First-principles data

compound & system & method & shortest O–Si distance between the molecule and the surface (O in the molecule, Si in the surface) [Å] \\
\hline
Si(110), with one H on each top Si atom & tricarbonyl(trimethylenemethane)ruthenium adsorbed, 1.25 nm² cell & r2SCAN+rVV10 & 3.54 \\